[r2SCAN] ScGe3N5 (P3m1, No. 156): magnetic moment = 0.0 Bohr magnetons per atom
[r2SCAN+rVV10] Zn3AlAs3 (P4/nmm): calculated VBM–CBM gap = 0.0 eV
[G₀W₀@HSE06] Cd3Ni2SnO7 (R-3m, No. 166), start: HSE06: Eg (G0W0/HSE06) = 2.20 eV, minimum spin-conserving direct band gap (HSE06+G0W0) = 2.31 eV, spin splitting of the conduction band edge (HSE06+G0W0) = 0.00 eV, VBM exchange splitting ΔEex (G₀W₀/HSE06) = 0.00 eV
[HSE06] LiGa2SbSe2 (I-4m2): calculated VBM–CBM gap = 0.9 eV
[r2SCAN] Ti4Fe7CuSn2Ge2 (Cmm2, No. 35): E_f = -0.2 eV/atom
[r2SCAN] K8Os3Nb5O24 (I4/mmm, No. 139): largest atom-resolved magnetic moment = 1.12 μB, spontaneous magnetization = 0.06 T, energy change from FM to the most stable non-FM ordering = -163 meV per magnetic atom
[r2SCAN] Pr2Cd6O8(O2) (P2_1/c, No. 14): mass density = 6.70 g/cc, energy relative to competing phases = 69 meV per atom
[r2SCAN] CaBe5P4(10-10) slab (P6_3mc, No. 186): surface energy γ = 0.7 J/m2
[r2SCAN] TiC (P6_3/mmc, No. 194): E_f = -0.7 eV/atom; vs measured: TiC (Fm-3m): formation enthalpy = -44.1 kcal/mol (298 K, composition TiC0.996, corrected with newer TiO2 formation heat, combustion calorimetry)
[r2SCAN] Ca2WAl (Imma, No. 74): E_f = -0.1 eV/atom
[r2SCAN] ScF3 (P2221): r2SCAN electronic dielectric constant = 2.51
[r2SCAN+rVV10] Sc3HO2S2 (P3m1, No. 156): mass density = 3.69 g/cc, energy relative to competing phases = 13 meV per atom, cohesive energy Ec = 6.07 eV/atom
[the RPA on a reaction (on r2SCAN's orbitals)] nickeline (NiAs) (P63/mmc), reaction: uptake_S: energy released on reaction with solid S (RPA) = 0.51 eV per S atom
[r2SCAN] CaMgMnN2 (P-3m1, No. 164): shear modulus G = 77 GPa, modulus of elasticity in tension = 187 GPa
[r2SCAN+rVV10] GaSbO3 (R-3, No. 148): magnetic moment = 0.0 Bohr magnetons per atom
[r2SCAN] Mg2Ta7V2Be32C26 (R3m): atomic volume = 8 Å^3/atom